| Compound | Symmetry | System | Functional | Remark | Result |
|---|---|---|---|---|---|
| trigonal Sc3RuGa2Al3 | #157 | Sn_Ga center, 1/6 substitution | DFT-LDA | - | N(E) within ~0.4 eV of EF 0.522 states/eV per atom |
| orthorhombic Mn3Fe2Co6Ge | #44 | - | GGA-PBEsol | - | N(E) within ~0.4 eV of EF 0.606 states/eV per atom; DOS spin polarization near EF 35.70 %; largest local spin magnetic moment μ_spin 2.962 μ_B; alloy formation enthalpy from the Immm parent compounds Mn5Co6Ge and Fe5Co6Ge 1.435 meV atom⁻¹ |
| Ca4Ir4SO13 | P1 | close pair | HSE | - | N(E) within ~0.4 eV of EF 0.355 states/eV per atom |
| tetragonal NbIr | #123 | Zr_Nb center, 1/16 substitution | HSE | - | N(E) within ~0.4 eV of EF 0.652 states/eV per atom |
| La6Bi3SbTe2 | C2/m | neutral Te vacancy, 36-atom cell | GGA-PBEsol | doubtful: it relaxed to a cell whose proportions differ from the given one's by over 8% | N(E) within ~0.4 eV of EF 0.477 states/eV per atom |
| monoclinic Sr3Zn8Ga3 | #12 | neutral B_i center, 28-atom supercell | HSE | - | N(E) within ~0.4 eV of EF 0.333 states/eV per atom |
| hexagonal CrIr2 | #189 | neutral Ir_Cr center (site 2 of 2), 27-atom supercell | r²SCAN | - | N(E) within ~0.4 eV of EF 0.894 states/eV per atom |
| YbNi4P2 | P42/mnm | - | r2SCAN+rVV10 | - | N(E) within ~0.4 eV of EF 1.718 states/eV per atom |